DFT results

At the PBEsol level, 3C-SiC in F-43m shows a m_e* of 0.29 m_0. As measured, it has an electron mass of 0.31 m_e (zincblende).

According to optB88-vdW, As1 Sb3 Se3 Te3 in Cm has a m_e* of 0.14 m_0.

According to r2SCAN+rVV10, Na1 O6 Sc1 Ti2 in P4/mmm (remark: doubtful) has a m_e* of 0.61 m_0.

According to r2SCAN+rVV10, O7 Si1 Sn1 Y2 in Cm (same cell size and shape as Y₂GeSiO₇) has a m_e* of 0.51 m_0.

According to PBE, Al3 As1 Ga3 P5 in P1 (remark: doubtful) has a m_e* of 0.19 m_0.

According to PBEsol, NASICON-type RbSn₂P₃O₁₂ (under uniaxial strain of +1.6% in the [0001] direction) has a m_e* of 0.52 m_0.

According to PBE, Ge1 O4 Ti1 in Cmmm has a m_e* of 0.50 m_0.

According to PBEsol+U, CdCo2SnO6 in R3 has a m_e* of 2.11 m_0.

At the r²SCAN level, Al1 In2 N5 Sc2 in C2/m (under uniaxial strain of +1.5% in the [010] direction) shows a m_e* of 0.57 m_0.

At the PBEsol level, Cl2 Mg4 N1 P1 in I4̄m2 shows a m_e* of 0.23 m_0.

At the PBE level, O6 Sr4 Zr1 in R3̄c (remark: doubtful) shows a m_e* of 1.44 m_0.

At the PBE level, Cu2 Ga1 In1 O4 in P3̄m1 (under 9 GPa) shows a m_e* of 0.45 m_0.

At the r²SCAN level, cubic perovskite SnTiO₃ (remark: doubtful) shows a m_e* of 0.69 m_0.

According to PBE, In3Ga2AlN6 in Cm has a m_e* of 0.08 m_0.

According to PBEsol, a sheet of SnGeBi4Te8 (-1% uniaxial strain in its plane, at right angles to a shortest lattice vector) (remark: doubtful: the gap is so narrow that the bands may be inverted) has a m_e* of 0.09 m_0.

According to r²SCAN, Hf1 Se8 Zr3 in P4̄3m has a m_e* of 0.40 m_0.

At the MS2 level, GeSi5C5Sn in R3 (-2% biaxial strain in the (0001) plane) (remark: doubtful) shows a m_e* of 0.40 m_0.

At the PBE+D3(BJ) level, strontium selenide in Fm3̄m shows a m_e* of 0.37 m_0.

According to BLYP, CdIn2S4 in Fd-3m has a m_e* of 0.11 m_0. In the lab, it shows an electron mass of 0.17 m_e (Faraday effect).

At the LDA level, Ge1 O4 Sn2 Zn1 in P4mm shows a m_e* of 0.39 m_0.

At the optB88-vdW level, Cd1 F1 P1 Pb1 in P4/nmm shows a m_e* of 0.25 m_0.

According to PBEsol, cubic perovskite silver tantalate (+3% biaxial strain parallel to (001)) has a m_e* of 0.32 m_0.

According to PBE+D4, Al4 As3 Ga4 P5 in Cm (remark: doubtful) has a m_e* of 0.16 m_0.

According to RPBE, ilmenite CdSnO3 in R-3 (on the lattice of CaSnO3) has a m_e* of 0.17 m_0.